Calculated properties

magnesium beryllium zinc sulfide (MgBe2Zn2S5) in R3m, #160, (11-20) surface, 3.7 Å film
functional: N12-SX
E_vac − E_CBM: 2.55 eV

ZrPtSSe3 in Cm, #8, sheet, 1 layer
functional: MS-PBEl
remark: doubtful
E_vac − E_CBM: 4.53 eV

intermetallic Hf5Co2Pt in Fmmm, #69, Ag replacing Pt (Ag_Pt), 1 in 4
functional: r2SCAN+SOC
remark: doubtful: it includes the strain energy of another functional's geometry
ΔE_sub: 2.50 eV

BaNbRhAs2 in I-4m2, (100) surface, 8.2 Å film
functional: HSE06
mean density of states in a window of roughly ±0.2 eV centred on EF: 0.552 states/eV per atom

scandium tantalum oxide (ScTaO4) in P2/m, #10, neutral Ta vacancy (V_Ta), 24-atom cell, from the pure elements
functional: LDA
remark: doubtful: it includes the strain energy of another functional's geometry
E_form: 14.43 eV

hafnium tin sulfide (HfSn2S6) in C2/m, #12
functional: PET-MAD-S 1.6+D3(BJ) (machine-learned potential)
volume per atom: 22.8 Å3/atom

cinnabar-type HgO, Sb replacing Hg (Sb_Hg), 1 in 12
functional: r2SCAN+rVV10
remark: doubtful
mean dopant–neighbour distance over the 2 closest atoms: 2.059 Å
volumetric strain based on volume per atom: -1.906 %

tantalum silicide (Ta3Si) in I-4, #82, (110) surface, 14.4 Å film
functional: r²SCAN
mean density of states in a window of roughly ±0.2 eV centred on EF: 0.673 states/eV per atom

beryllium silver tin sulfide (BeAg2SnS4) in I-4, #82
functional: HSE06
theoretical widest DOS gap near the Fermi level EF: 2.113 eV
theoretical E_LUMO − E_HOMO: 2.113 eV

intermetallic Ni2In3Sn in Pn-3m, #224
functional: LDA
heat of formation: -0.10 eV/atom

B4P2AsSb(11-20) in R3m, #160, 6.7 Å film
functional: r²SCAN
average distance from each atom to its closest neighbor: 1.984 Å
z_max − z_min of the slab's atomic positions: 6.215 Å
minimum interatomic distance: 1.894 Å

intermetallic Sr2PdIn2(010) in C2/m, #12, 8.8 Å film
functional: LDA
electron work function: 2.72 eV

platinum telluride (PtTe5) in Cmmm, #65
functional: r²SCAN
remark: doubtful
mean density of states in a window of roughly ±0.4 eV centred on EF: 0.280 states/eV per atom

lanthanum silver oxide (La2Ag2O5) in C2/m, #12, (100) surface, 18.4 Å film
functional: PBEsol
surface energy: 0.61 J/m²

CeCr2CSi2 in P4/mmm, #123, neutral C interstitial (C_i), 24-atom cell
functional: rMS-RPBEl
spin polarization near EF: 7.94 %
total spin moment per cell: 5.948 μB
highest spin moment of any atom: 1.041 μB

Ti2MoFe in P4/mmm
functional: HSE06
mean density of states in a window of roughly ±0.2 eV centred on EF: 0.653 states/eV per atom
Fermi-surface average of vF: 5.672 10⁵ m/s